DFT results

PtSe2 monolayer on a polar single-layer CuGaP2Se6 substrate, √3×√3 on 1×1 cells, rotated by 30°, the polar layer strained to fit, the polar layer's dipole away from PtSe2, which lies on its side without the Cu by rev-vdW-DF2 (remark: not checked against measurements) -> valence band edge of PtSe2 relative to the vacuum below the polar layer -5.330 eV, conduction band offset (PtSe2's edge minus the polar layer's) 0.761 eV, conduction band edge of PtSe2 relative to the vacuum below the polar layer -4.086 eV